First-principles data

When TlCu2Se2 (I4/mmm) is calculated with r2SCAN+rVV10, the modulus of rigidity is 20 GPa and the tensile modulus is 53 GPa. We ran Boltzmann equation in r2SCAN on La3Sc5O12 (Ia-3d) and found that its fractional contribution of intermode tunnelling to κph at room temperature from the phonon Boltzmann equation in r2SCAN is 23.15 %, its r2SCAN Boltzmann-transport lattice thermal conductivity anisotropy (highest/lowest direction) at room temperature is 1.00, its lattice contribution to the thermal conductivity along the least conducting axis at room temperature, calculated by solving the BTE with the r²SCAN functional is 3.78 W/(m K), its mean relative phonon linewidth at room temperature (BTE, r2SCAN) is 2.40 % and its isotropic average of the lattice thermal conductivity at room temperature at the r2SCAN level is 3.78 W/(m K). When BeCdSi2As4 (I-4) (bands: hse06, direction: fastest, kelvin: 300, field: 100, length: 50, alpha: 0.48) is calculated with ensemble Monte Carlo (on r2SCAN's valleys corrected by HSE06, with an input set by hand) (remark: with an input chosen by hand), the transient electron drift velocity averaged over the initial 50 nm at 100 kV/cm is 1.22 10⁷ cm/s and the MC-simulated electron mobility μn along the applied field is 450 cm² V⁻¹ s⁻¹. When the (311) Y4PtAl surface (F-43m) is calculated with r2SCAN, the specific surface energy is 1.20 J/m2. We ran r2SCAN on the (100) Ga2Si2O7 surface (C2/c) and found that its specific surface energy is 0.87 J/m2. When the (010) Ca2Pd2In surface (C2/c) is calculated with r2SCAN, the work function Φ is 3.33 eV. We ran PBEsol on the (100) LaAgIn5 surface (P4/mmm) and found that its specific surface energy is 0.74 J/m2. We ran AMSET without the carriers' screening of phonons (r2SCAN's bands fitted to HSE06's, with spin-orbit coupling) on Te2Se3Br (P-1) and found that its μp at 600 K from AMSET is 4 cm² V⁻¹ s⁻¹, its AMSET power factor S²σ at optimal hole doping at 600 K is 4.4 μW/(cm K²), its thermoelectric power from AMSET for 10¹⁹ holes/cm³ at 600 K is 463 μV/K, its peak p-type ZT at 600 K with an assumed lattice thermal conductivity is 0.24, its μh (AMSET, 600 K, second-best axis) is 3 cm² V⁻¹ s⁻¹ and its polar optical phonon scattering rate of holes in the pure crystal at 600 K is 439.8 per ps. We ran r2SCAN on ordered Mg0.125Zn0.875Se (C2) and found that its calculated density is 4.99 g/cm^3, its decomposition energy ΔEd (compound minus competing phases) is 6 meV per atom and its cohesive energy is 2.93 eV atom⁻¹. When BaPdGe2 (Cmcm) is calculated with r2SCAN, the heat of formation is -0.65 eV atom⁻¹. When SrCa4O5 (I4/m) (temperature: 300, carriers: electrons, doping: 19) is calculated with r2SCAN, the n-type power factor anisotropy at room temperature (AMSET, best-axis peak over worst-axis value at the same doping) is 1.0, the peak n-type ZT at room temperature with an assumed lattice thermal conductivity is 0.40, the electron deformation potential is 3.0 eV, the high-frequency dielectric constant ε∞ used in the AMSET calculation is 3.5, the relative permittivity εr (static, AMSET input) is 16.1 and the effective polar optical phonon energy is 65 meV. When breyite (calcium metasilicate) (P-1) is calculated with r2SCAN, the modulus of rigidity is 43 GPa and the tensile modulus is 110 GPa.